r²SCAN predicts that interstitial H in amorphous In-Sn-Zn oxide (In:Sn:Zn = 3:1:2) (mean over O sites bonded to 1 In + 2 Sn) (remark: a learned potential made the glass; not checked against measurements) has an E − ⟨E⟩ over O sites at q = +1 of 0.04 eV. r²SCAN gives H interstitial defect in a-In-Ga-Sn-Zn-O (In:Ga:Sn:Zn = 2:1:1:2 at.) (mean over O sites bonded to 1 Sn + 3 Zn) (remark: a learned potential made the glass; not checked against measurements) an E − ⟨E⟩ over O sites at q = +1 of -0.04 eV.